transition-state theory on r²SCAN+rVV10 (no better than guessing on published processes) predicts that the initial uptake of RuO4 after the inhibitor hexafluoroacetylacetone (enol) (100 Pa; a layer with a one-molecule gap in each cell wherever it stays) on pair of bare Ru(0001) and, as its reference, amorphous SiO2 with 4.1 OH/nm² (at 10 Pa precursor) (remark: this method missed its lab check on sticking probabilities; first steps on ideal surfaces, not a film's selectivity; one patch of a glass that a learned potential made; the limits are for a further step that takes 1 s or no time; the slab has a lower form; this approach missed its lab check on selectivity; uptake on Ru(0001) may be too high) has a lower limit of log10 of the uptake rate on Ru(0001) over that on SiO2 (150 °C) of 11.3, a lower limit of log10 of the uptake rate on Ru(0001) over that on SiO2 (250 °C) of 10.0, a lower limit of log10 of the uptake rate on Ru(0001) over that on SiO2 (350 °C) of 9.1, a upper limit of log10 of the uptake rate on Ru(0001) over that on SiO2 (150 °C) of 23.4, a upper limit of log10 of the uptake rate on Ru(0001) over that on SiO2 (250 °C) of 22.0 and a upper limit of log10 of the uptake rate on Ru(0001) over that on SiO2 (350 °C) of 21.1.